First-principles data

According to DFT (PBE), Li2CdMn3O8 (space group R-3m) (-3% biaxial strain in the (11-20) plane) has a lattice constant a of 5.687 angstrom, a cell parameter along the c axis of 16.07 angstrom, a calculated density of 4.539 g/cm³, an avg. NN distance rNN of 1.906 angstrom, a shortest O–X distance (X in the first shell) of 1.850 angstrom and a distance from O to its farthest first-shell neighbor of 1.960 angstrom.